Calculated properties

We ran SevenNet-0 (machine-learned potential) on ordered PbS₀.₅Se₀.₅ (space group P4/nmm) (remark: doubtful: it includes the strain energy of another functional's geometry) and found that its formation energy per atom is -0.55 eV per atom.